{"formula": "CH3CH2OH on clean Nb(110)", "case": "undissociated, 0.81 molecules/nm²", "xc": "rev-vdW-DF2", "remark": "at best metastable, as a reacted form is lower in r2SCAN+rVV10", "shortest bond from adsorbate O to surface Nb [Å]": 2.41}